DFT results

## (2×2)-O/Ru(0001) (0.25 ML, hcp hollow), Cl atom (bonded to In, and to Ru of the surface; one of 2 alike) of intact adsorbed InCl3, adsorbate coverage of 0.99 per nm²
PBEsol ΔSCF on r²SCAN+rVV10 geometries results
remark: its lab check passed, but had no case like this; partly dissociated, with a bond stretched by over 18%; at best metastable, as a reacted form is lower
Cl 2p3/2 binding energy (referenced to the Fermi level, calibrated to one measured line): 197.62 eV

## gas-phase reaction Cr(CO)5(PEt3) → Cr(CO)4(PEt3) + CO
a collision-limit estimate on r²SCAN-D4//PBE0-D3(BJ) results
remark: not checked against measurements
log10 k_∞ (s⁻¹), upper bound, 200 °C: -2.7
log10 k_∞ (s⁻¹), upper bound, 300 °C: 1.0
log10 k_∞ (s⁻¹), upper bound, 400 °C: 3.6